DFT results

formula, symmetry, case, functional, remark, maximum zone-center phonon frequency (no LO-TO splitting) [cm^-1]
ordered Sn0.5Ge0.25Si0.25, P3m1, -0.75% (0001) biaxial strain, PET-OMAD-S (machine-learned potential), without LO-TO splitting, 331
YAl2GaN4, I4/mmm, -, PET-OMAD-S (machine-learned potential), without LO-TO splitting, 730